First-principles data

According to HSE06, B2 FeCo [Pm-3m, #221] has a net magnetization of 2.47 μB/atom. When it is measured, the saturation moment per atom is 2.5 μB (ordered CsCl type, 298 K, atomically ordered, approximate value). At the HSE06 level, tetragonal lead ferrotantalate [P4/mmm, #123] ((110) biaxial strain, ε = -3.6%) (remark: not the ground state) shows a net magnetization of 0.50 μB/atom. According to PBEsol, MnRh2SO8 [P2/m] has a net magnetization of 0.10 μB/atom. According to r²SCAN+SOC, L12 Pd3V (remark: doubtful: the cells may be in different spin or electronic states, so their differences needn't come from the stated change) has a net magnetization of 0.35 μB/atom. According to PBEsol+SOC, MnFe2PtNi2 [C2/m] has a net magnetization of 1.64 μB/atom. According to r2SCAN, tetragonal Bi2Cr2Ra [I4/mmm, #139] (at 1 GPa) has a net magnetization of 0.00 μB/atom. According to WC, tetragonal Ga3Co4Mo [I4/mmm, #139] has a net magnetization of 0.39 μB/atom. At the MS1 level, tetragonal PdCo2CrN [P4/mmm, #123] (+2.4% axial strain in the [001] direction) shows a net magnetization of 1.26 μB/atom.